First-principles data

monoclinic Zr₂AgIn₂ [C2/m, No. 12] / r2SCAN meta-GGA / electrons per atom (filled shells, Zr 4d) 3.1 / band centre from the Fermi level (filled shells, Zr 4d) -1.47 eV / electrons per atom (filled shells, Ag 4d) 9.7 / band centre from the Fermi level (filled shells, Ag 4d) -5.27 eV / electrons per atom (filled shells, In 5s) 1.1 / band centre from the Fermi level (filled shells, In 5s) -5.98 eV
hexagonal Nb₄SnC₂Se [P6̄m2, No. 187] / r2SCAN meta-GGA / electrons per atom (filled shells, Nb 4d) 4.1 / band centre from the Fermi level (filled shells, Nb 4d) -3.62 eV / electrons per atom (filled shells, Sn 5s) 1.4 / band centre from the Fermi level (filled shells, Sn 5s) -7.97 eV / electrons per atom (filled shells, Sn 5p) 2.7 / band centre from the Fermi level (filled shells, Sn 5p) -3.50 eV
KLaHgBr6 [P-31c] / r2SCAN+rVV10 / electrons per atom (filled shells, K 3p) 6.0 / band centre from the valence band top (filled shells, K 3p) -11.74 eV / electrons per atom (filled shells, La 5d) 1.6 / electrons per atom (filled shells, La 4f) 0.2 / band centre from the valence band top (filled shells, La 4f) -0.73 eV / electrons per atom (filled shells, Hg 5d) 10
rhombohedral Ti₄TaNi₅Sn₅ [R3m, No. 160] / r2SCAN meta-GGA / electrons per atom (filled shells, Ti 3d) 2.9 / band centre from the Fermi level (filled shells, Ti 3d) -2.36 eV / electrons per atom (filled shells, Ta 5d) 4.0 / band centre from the Fermi level (filled shells, Ta 5d) -3.23 eV / electrons per atom (filled shells, Ni 3d) 8.8 / band centre from the Fermi level (filled shells, Ni 3d) -3.06 eV
fluorite plutonia / r2SCAN+U / electrons per atom (filled shells, Pu 6d) 1.3 / band centre from the valence band top (filled shells, Pu 6d) -3.54 eV / electrons per atom (filled shells, Pu 5f) 4.7 / band centre from the valence band top (filled shells, Pu 5f) -1.21 eV / electrons per atom (filled shells, O 2p) 4.7 / band centre from the valence band top (filled shells, O 2p) -2.59 eV
hexagonal ScInO₃ [P6₃/mmc, No. 194] / r2SCAN meta-GGA / electrons per atom (filled shells, Sc 3d) 1.2 / band centre from the valence band top (filled shells, Sc 3d) -2.59 eV / electrons per atom (filled shells, In 5s) 0.6 / band centre from the valence band top (filled shells, In 5s) -4.20 eV / electrons per atom (filled shells, In 5p) 0.7 / band centre from the valence band top (filled shells, In 5p) -2.57 eV
orthorhombic Y₆InAl₂ [Immm, No. 71] / r2SCAN meta-GGA / electrons per atom (filled shells, Y 4d) 1.9 / band centre from the Fermi level (filled shells, Y 4d) -1.24 eV / electrons per atom (filled shells, In 5s) 1.2 / band centre from the Fermi level (filled shells, In 5s) -5.65 eV / electrons per atom (filled shells, In 5p) 2.6 / band centre from the Fermi level (filled shells, In 5p) -1.69 eV
monoclinic RaRuCl₆ [C2/c, No. 15] / r2SCAN+rVV10 / electrons per atom (filled shells, Ru 4d) 6.3 / band centre from the valence band top (filled shells, Ru 4d) -3.35 eV / electrons per atom (filled shells, Cl 3p) 5.4 / band centre from the valence band top (filled shells, Cl 3p) -2.67 eV
triclinic TlGaCl₅ [P1̄, No. 2] / r2SCAN+rVV10 / electrons per atom (filled shells, Tl 6s) 1.5 / band centre from the valence band top (filled shells, Tl 6s) -3.62 eV / electrons per atom (filled shells, Tl 6p) 0.9 / electrons per atom (filled shells, Ga 4s) 0.9 / band centre from the valence band top (filled shells, Ga 4s) -7.71 eV / electrons per atom (filled shells, Ga 4p) 1.5
trigonal Cs₃Cd₂SnCl₉ [P3̄m1, No. 164] / r2SCAN+rVV10 / electrons per atom (filled shells, Sn 5p) 1.4 / electrons per atom (filled shells, Cl 3p) 5.7 / band centre from the valence band top (filled shells, Cl 3p) -2.83 eV
rhombohedral AgNb₃VS₈ [R3m, No. 160] / r2SCAN+rVV10 / electrons per atom (filled shells, Ag 4d) 9.8 / band centre from the Fermi level (filled shells, Ag 4d) -4.52 eV / electrons per atom (filled shells, Nb 4d) 4.1 / electrons per atom (filled shells, V 3d) 3.7 / band centre from the Fermi level (filled shells, V 3d) -2.63 eV / electrons per atom (filled shells, S 3p) 4.4
orthorhombic LaY₂Au₂Zn₂Si₄ [Immm, No. 71] / r2SCAN meta-GGA / electrons per atom (filled shells, Au 5d) 9.6 / band centre from the Fermi level (filled shells, Au 5d) -5.68 eV / electrons per atom (filled shells, Zn 3d) 9.9 / band centre from the Fermi level (filled shells, Zn 3d) -7.83 eV / electrons per atom (filled shells, Si 3p) 3.3 / band centre from the Fermi level (filled shells, Si 3p) -3.36 eV
monoclinic C₁₂H₁₃CdNO₆S₂ [P2₁, No. 4] / r2SCAN+rVV10 / electrons per atom (filled shells, N 2p) 3.9 / band centre from the valence band top (filled shells, N 2p) -4.73 eV / electrons per atom (filled shells, H 1s) 0.6 / band centre from the valence band top (filled shells, H 1s) -5.24 eV / electrons per atom (filled shells, Cd 4d) 10 / band centre from the valence band top (filled shells, Cd 4d) -6.75 eV
rhombohedral La₂Ir₅Ga₂ [R3̄m, No. 166] / r2SCAN meta-GGA / electrons per atom (filled shells, La 5d) 2.2 / band centre from the Fermi level (filled shells, La 5d) -2.98 eV / electrons per atom (filled shells, La 4f) 0.2 / band centre from the Fermi level (filled shells, La 4f) -2.07 eV / electrons per atom (filled shells, Ir 5d) 8.0 / band centre from the Fermi level (filled shells, Ir 5d) -2.83 eV
tetragonal SrNiGaGe₂ [I4̄m2, No. 119] / r2SCAN meta-GGA / electrons per atom (filled shells, Ge 4s) 1.4 / band centre from the Fermi level (filled shells, Ge 4s) -9.13 eV / electrons per atom (filled shells, Ge 4p) 3.2 / band centre from the Fermi level (filled shells, Ge 4p) -3.44 eV
tetragonal Sr₂Cu₄SnAs₃ [P4̄m2, No. 115] / r2SCAN meta-GGA / electrons per atom (filled shells, As 4s) 1.7 / band centre from the Fermi level (filled shells, As 4s) -11.17 eV / electrons per atom (filled shells, As 4p) 4.3 / band centre from the Fermi level (filled shells, As 4p) -3.28 eV